Calculated properties

HISS run on rutile TiO2 (space group P4_2/mnm), Pt_Ti center, spin state with total moment 1 μB for defect charge -1 and 0 μB for defect charge -2 (remark: the spin is unsure; depends on the cell's size) finished: mass-weighted structural difference ΔQ = (Σ m_i ΔR_i²)^½ between charge states -1 and -2 = 0.81 amu^½ Å, ΔR_max between charge states -1 and -2 = 0.07 Å
HSE06 run on diamond cubic Si (space group Fd-3m), C on Si's site next to Sb on Si's site, net spin 1 μB at charge 0 and 0 μB at charge -1 finished: mass-weighted structural difference ΔQ = (Σ m_i ΔR_i²)^½ between charge states 0 and -1 = 1.62 amu^½ Å, ΔR_max between charge states 0 and -1 = 0.31 Å
r2SCAN run on hexagonal GaN, Mg_Ga–V_Ga center, spin state with total moment 1 μB for defect charge +1 and 0 μB for defect charge 0 (remark: the spin is unsure) finished: mass-weighted structural difference ΔQ = (Σ m_i ΔR_i²)^½ between charge states +1 and 0 = 1.54 amu^½ Å, ΔR_max between charge states +1 and 0 = 0.11 Å
DD-r²SCAN run on 4H-SiC (space group P6_3mc), B_Si–Mg_Si center, kk configuration on Si sites, total magnetic moment 3 μ_B for q = 0 and 2 μ_B for q = -1, metastable configuration for q = -1 (remark: the spin is unsure) finished: mass-weighted structural difference ΔQ = (Σ m_i ΔR_i²)^½ between charge states 0 and -1 = 0.77 amu^½ Å, ΔR_max between charge states 0 and -1 = 0.05 Å
r2SCAN run on A-La2O3, Si_La center, spin state with total moment 0 μB for defect charge +1 and 1 μB for defect charge 0 (remark: one charge is never the lowest (negative U); depends on the cell's size) finished: mass-weighted structural difference ΔQ = (Σ m_i ΔR_i²)^½ between charge states +1 and 0 = 2.91 amu^½ Å, ΔR_max between charge states +1 and 0 = 0.16 Å
HISS run on bixbyite In2O3 (space group Ia-3), Re on In's site, on the In site with 6 O neighbours at a mean 2.19 Å, net spin 0 μB at charge +4 and 1 μB at charge +3 finished: mass-weighted structural difference ΔQ = (Σ m_i ΔR_i²)^½ between charge states +4 and +3 = 1.83 amu^½ Å, ΔR_max between charge states +4 and +3 = 0.10 Å
HSE06 run on Ga on Hf's site near the interface of amorphous HfO2 on amorphous In3GaZn2O8, 0.1 Å into the amorphous In3GaZn2O8 from interface 1, at a site bonded to 6 O (remark: one site in one model; the glass itself may hold the carrier; involves a charge at which the stack's own anions bond to each other; this method missed its lab check; includes rebonding) finished: mass-weighted atomic displacement on charge capture or emission, ΔQ (+1/-1) = 12.2 amu^½ Å
HSE06 run on H interstitial near where Al2SiO5 meets the (0001) face of GaN, 2.8 Å into amorphous Al2SiO5 from interface 2, N face (000-1) of GaN against Al2SiO5, bonded to 1 O at charge +1 and to 1 Al at charge -1 (remark: one site in one model; its depth differs with its charge; this method missed its lab check; includes rebonding) finished: mass-weighted atomic displacement on charge capture or emission, ΔQ (+1/-1) = 16.4 amu^½ Å
r2SCAN run on HfZrO4 (space group Pc), S_O center, O site, 2 Hf + 2 Zr neighbours at a mean 2.19 Å, net moment 0 μB at charge +6 and 1 μB at charge +5 (remark: it has rearranged away from the named sites; one charge is never the lowest (negative U); an unsure charge correction; a lower structure may be missing) finished: mass-weighted structural difference ΔQ = (Σ m_i ΔR_i²)^½ between charge states +6 and +5 = 3.95 amu^½ Å, ΔR_max between charge states +6 and +5 = 0.42 Å
HSE06 run on wurtzite AlN (space group P63mc), P on Al's site, net spin 0 μB at charge 0 and 1 μB at charge -1 (remark: one charge is never the lowest (negative U)) finished: mass-weighted structural difference ΔQ = (Σ m_i ΔR_i²)^½ between charge states 0 and -1 = 3.19 amu^½ Å, ΔR_max between charge states 0 and -1 = 0.48 Å
HSE06 run on monoclinic ZrO2 (space group P2_1/c), Ta_Zr center, spin state with total moment 0 μB for defect charge +1 and 1 μB for defect charge 0 finished: mass-weighted structural difference ΔQ = (Σ m_i ΔR_i²)^½ between charge states +1 and 0 = 1.26 amu^½ Å, ΔR_max between charge states +1 and 0 = 0.11 Å
HISS run on HfSiO4 (space group I4_1/amd), Ni_Hf center, spin state with total moment 3 μB for defect charge -1 and 2 μB for defect charge -2 finished: mass-weighted structural difference ΔQ = (Σ m_i ΔR_i²)^½ between charge states -1 and -2 = 1.52 amu^½ Å, ΔR_max between charge states -1 and -2 = 0.11 Å
r2SCAN run on cubic GaP, H_i center, net magnetization 1 μB (q = 0), 0 μB (q = -1), metastable geometry for q = -1 (remark: one charge is never the lowest (negative U)) finished: mass-weighted structural difference ΔQ = (Σ m_i ΔR_i²)^½ between charge states 0 and -1 = 2.35 amu^½ Å, ΔR_max between charge states 0 and -1 = 0.23 Å
HISS run on tetragonal SrTiO3 (space group I4/mcm), Mn_Ti center, spin state with total moment 3 μB for defect charge 0 and 4 μB for defect charge -1 (remark: depends on the cell's size; may include a distortion of the host itself) finished: mass-weighted structural difference ΔQ = (Σ m_i ΔR_i²)^½ between charge states 0 and -1 = 2.65 amu^½ Å, ΔR_max between charge states 0 and -1 = 0.24 Å
HISS run on α-quartz SiO2, N_O–Li_i center, net magnetization 1 μB (q = -1), 0 μB (q = -2), metastable geometry for q = -2 (remark: one charge is never the lowest (negative U); the pair isn't bound at some charges) finished: mass-weighted structural difference ΔQ = (Σ m_i ΔR_i²)^½ between charge states -1 and -2 = 5.09 amu^½ Å, ΔR_max between charge states -1 and -2 = 0.59 Å
HSE06 run on C_i point defect near the interface of a-Al2O3 on a-InGaZn4O7, 1.3 Å into the amorphous Al2O3 from interface 2, bonded to 2 O + 1 Zn at charge +2, bonded to 1 Al + 1 In + 2 O at charge 0 (remark: one site in one model; one charge is only metastable; includes a wider rearrangement of the stack; not converged with the cell's size; its depth differs with its charge; this method missed its lab check; includes rebonding) finished: mass-weighted atomic displacement on charge capture or emission, ΔQ (+2/0) = 25.0 amu^½ Å